Computed values

formula; case; method; remark; overall reaction energy per atom removed [eV]
α-AlF3(11-20); reaction Al* + 3 F* + HI(g) → Al vacancy + AlF2I(g) + HF(g) at a top Al atom (originally bonded to 5 F), 1.39 nm² cell; r2SCAN+rVV10; this method missed its lab check on which materials etch; 4.60
fluorinated m-HfO2(-111) with 18.3 F/nm²; "reaction Hf* + 4 F* + NH3(g) → Hf vacancy + HfF4(NH3)(g) at a top Hf atom (originally bonded to 6 F; already out on the surface, 6.3 Å from its lattice site), in a rebuilt form of the surface, 1.31 nm² cell"; ωB97M-V//r2SCAN+rVV10; "not checked against measurements; the surface has many rebuilt forms, and lower ones may exist; the surface is metastable, as it has a lower form"; 1.48